Computed values

DFT-r2SCAN predicts that YPd (Cmcm, #63) has a resistivity at 300 K of 15.5 μΩ cm.
DFT-r2SCAN predicts that YAgIn2 (I4/mmm, #139) has a resistivity at 300 K of 17.3 μΩ cm.
DFT-r2SCAN gives Ti2GaN (P63/mmc) a resistivity at 300 K of 21.9 μΩ cm.
DFT-r2SCAN gives Ag3Al (R3) a resistivity at 300 K of 15.9 μΩ cm. When Ag3Al (P4332) is measured, the resistivity is 36.4 μΩ cm (298 K).